Calculated properties

amorphous In-Ga-Zn oxide (In:Ga:Zn = 1:3:2), Zn atom (bonded to 4 O; 3.59 Å from the defect) at an O vacancy holding one H (charge -1; as H on metal; the missing O was bonded to 3 Ga; nearest metals Ga at 1.6 Å, Ga at 1.8 Å, Ga at 2.1 Å, Ga at 3.4 Å and Ga at 3.6 Å) by HSE06 on r²SCAN geometries (remark: such values missed their lab check; a learned potential made the glass; metals trap two of the electrons, and in HSE06 such forms are almost never as stable as charge +1; the sign means little, as η is near 1) => zinc-67 quadrupolar coupling C_Q -27.4 MHz
amorphous 5:1:6 indium-gallium-zinc oxide, Zn atom (bonded to 4 O; 3.33 Å from the defect) at an O vacancy (charge 0; the missing O was bonded to 3 In; nearest metals In at 1.3 Å, In at 2.2 Å, In at 3.0 Å, Zn at 3.3 Å and In at 3.3 Å) by HSE06 on r²SCAN geometries (remark: such values missed their lab check; a learned potential made the glass; includes a lasting rearrangement of the glass) => zinc-67 quadrupolar coupling C_Q 25.7 MHz
amorphous 5:1:3 indium-gallium-zinc oxide, Zn atom (bonded to 4 O at 1.92 to 1.99 Å), defect-free, quenched sample 1 by r²SCAN with semicore states (remark: such values missed their lab check; a learned potential made the glass) => zinc-67 quadrupolar coupling C_Q -19.0 MHz
non-crystalline Ga-Zn oxide of metal composition Ga:Zn = 1:2, Zn atom (bonded to 4 O; 3.34 Å from the defect) at interstitial H (charge -1; as a hydroxyl; nearest metals Ga at 2.3 Å, Zn at 2.4 Å, Ga at 2.7 Å, Ga at 2.8 Å and Zn at 2.9 Å) by r²SCAN (remark: such values missed their lab check; a learned potential made the glass; metals trap two of the electrons, and in HSE06 such forms are almost never as stable as charge +1) => zinc-67 quadrupolar coupling C_Q -34.9 MHz, quadrupole asymmetry parameter η 0.54
amorphous In-Ga-Zn oxide (In:Ga:Zn = 1:1:4), Zn atom (bonded to 4 O at 1.93 to 2.13 Å), defect-free, quenched sample 1 by r²SCAN (remark: such values missed their lab check; a learned potential made the glass) => zinc-67 quadrupolar coupling C_Q -20.8 MHz, quadrupole asymmetry parameter η 0.76
a-InGaZnO₄ model prepared by cooling at 270 K/ps, Zn atom (neighbours O at 1.97, 1.99 and 2.07 Å; H at 1.63 Å; nearest metal Zn at 2.91 Å; 1.63 Å from the defect) at an O vacancy holding two H (charge +2; as one H on metal and a hydroxyl; the missing O was bonded to 2 In and 2 Zn; nearest metals Zn at 1.7 Å, Zn at 1.9 Å, In at 2.9 Å, In at 3.4 Å and Ga at 3.5 Å) by HSE06 on r²SCAN geometries (remark: such values missed their lab check; a learned potential made the glass; includes a lasting rearrangement of the glass) => zinc-67 quadrupolar coupling C_Q -19.1 MHz, quadrupole asymmetry parameter η 0.81
amorphous In-Ga-Zn oxide (In:Ga:Zn = 3:1:2), Zn atom (bonded to 4 O; 2.86 Å from the defect) at an O vacancy (charge 0; the missing O was bonded to 1 In, 1 Ga and 2 Zn; nearest metals Ga at 1.7 Å, In at 1.9 Å, Zn at 2.4 Å, Zn at 2.9 Å and Zn at 2.9 Å) by HSE06 on r²SCAN geometries (remark: such values missed their lab check; a learned potential made the glass; includes a lasting rearrangement of the glass) => zinc-67 quadrupolar coupling C_Q -19.1 MHz
non-crystalline In-Zn oxide of metal composition In:Zn = 1:5, Zn atom (bonded to 4 O; 2.52 Å from the defect) at interstitial H (charge +1; as a hydroxyl; nearest metals Zn at 2.4 Å, Zn at 2.4 Å, Zn at 2.4 Å, Zn at 2.5 Å and Zn at 2.5 Å) by HSE06 on r²SCAN geometries (remark: such values missed their lab check; a learned potential made the glass) => zinc-67 quadrupolar coupling C_Q -23.0 MHz
amorphous 1:3:6 indium-gallium-zinc oxide, Zn atom (bonded to 5 O; 3.73 Å from the defect) at an O vacancy holding two H (charge 0; as two H on metals; the missing O was bonded to 1 In, 1 Ga and 2 Zn; nearest metals Ga at 1.8 Å, Zn at 1.8 Å, Zn at 2.5 Å, In at 2.9 Å and Zn at 3.5 Å) by r²SCAN (remark: such values missed their lab check; a learned potential made the glass; includes a lasting rearrangement of the glass) => zinc-67 quadrupolar coupling C_Q -11.1 MHz, quadrupole asymmetry parameter η 0.76
non-crystalline Ga-Zn oxide of metal composition Ga:Zn = 1:1, Zn atom (bonded to 4 O at 1.89 to 2.46 Å), defect-free, quenched sample 1 by r²SCAN with semicore states (remark: such values missed their lab check; a learned potential made the glass) => zinc-67 quadrupolar coupling C_Q 44.8 MHz
non-crystalline Ga-Zn oxide of metal composition Ga:Zn = 1:5, Zn atom (bonded to 4 O; 3.79 Å from the defect) at an O vacancy holding one H (charge -1; as H on metal; the missing O was bonded to 1 Ga and 2 Zn; nearest metals Zn at 1.8 Å, Zn at 2.1 Å, Zn at 2.7 Å, Zn at 2.7 Å and Ga at 2.9 Å) by HSE06 on r²SCAN geometries (remark: such values missed their lab check; a learned potential made the glass; metals trap two of the electrons, and in HSE06 such forms are almost never as stable as charge +1) => zinc-67 quadrupolar coupling C_Q -4.8 MHz
amorphous 3:1:1 indium-gallium-zinc oxide, Zn atom (bonded to 4 O at 1.96 to 2.04 Å), defect-free, quenched sample 4 by LAK on r²SCAN geometries (remark: such values missed their lab check; a learned potential made the glass) => zinc-67 quadrupolar coupling C_Q 21.1 MHz
amorphous In-Ga-Zn oxide (In:Ga:Zn = 2:1:2), Zn atom (bonded to 5 O at 1.99 to 2.17 Å), defect-free, quenched sample 3 by r²SCAN with semicore states (remark: such values missed their lab check; a learned potential made the glass) => zinc-67 quadrupolar coupling C_Q -10.8 MHz
non-crystalline In-Zn oxide of metal composition In:Zn = 1:3, Zn atom (bonded to 4 O at 1.91 to 2.13 Å), defect-free, quenched sample 3 by HSE06 on r²SCAN geometries (remark: such values missed their lab check; a learned potential made the glass) => zinc-67 quadrupolar coupling C_Q 20.9 MHz
amorphous 2:1:1 indium-gallium-zinc oxide, Zn atom (with a share of the trapped electrons; neighbours O at 2.00, 2.00 and 2.02 Å; nearest metal In at 2.85 Å; 1.43 Å from the defect) at an O vacancy (charge 0; the missing O was bonded to 2 In, 1 Ga and 1 Zn; nearest metals Zn at 1.4 Å, In at 2.3 Å, In at 2.4 Å, Ga at 2.4 Å and Zn at 3.5 Å) by LAK on r²SCAN geometries (remark: such values missed their lab check; a learned potential made the glass; it may ionize in a larger cell; the sign means little, as η is near 1) => zinc-67 quadrupolar coupling C_Q -15.9 MHz, quadrupole asymmetry parameter η 0.93
amorphous Ga-Zn oxide (Ga:Zn = 2:1), Zn atom (bonded to 4 O at 1.91 to 2.03 Å), defect-free, quenched sample 1 by LAK on r²SCAN geometries (remark: such values missed their lab check; a learned potential made the glass) => zinc-67 quadrupolar coupling C_Q -19.8 MHz
amorphous In-Ga-Zn oxide (In:Ga:Zn = 2:2:1), Zn atom (bonded to 5 O at 1.96 to 2.23 Å), defect-free, quenched sample 3 by HSE06 on r²SCAN geometries (remark: such values missed their lab check; a learned potential made the glass) => zinc-67 quadrupolar coupling C_Q -14.0 MHz
amorphous In-Ga-Zn oxide (In:Ga:Zn = 1:1:2), Zn atom (bonded to 4 O; 3.21 Å from the defect) at an O vacancy holding one H (charge +1; as H on metal; the missing O was bonded to 2 Ga and 1 Zn; nearest metals Ga at 1.7 Å, Ga at 1.9 Å, Zn at 2.0 Å, In at 3.2 Å and Zn at 3.4 Å) by HSE06 on r²SCAN geometries (remark: such values missed their lab check; a learned potential made the glass; the sign means little, as η is near 1) => zinc-67 quadrupolar coupling C_Q -22.5 MHz
amorphous In-Zn oxide (In:Zn = 1:1), Zn atom (bonded to 4 O; 2.67 Å from the defect) at interstitial H (charge -1; as a hydroxyl; nearest metals In at 2.6 Å, In at 2.6 Å, Zn at 2.7 Å, In at 2.7 Å and In at 2.9 Å) by r²SCAN (remark: such values missed their lab check; a learned potential made the glass; it may ionize in a larger cell; metals trap two of the electrons, and in HSE06 such forms are almost never as stable as charge +1) => zinc-67 quadrupolar coupling C_Q 23.6 MHz, quadrupole asymmetry parameter η 0.32